Computed values

We ran r2SCAN on LuScSe4 (space group P4/nmm) (4:4 superlattice) and found that its calculated band-gap energy is 0.00 eV.

When LaAuO2 (space group P63/mmc) is calculated with HSE06, the calculated band-gap energy is 3.76 eV.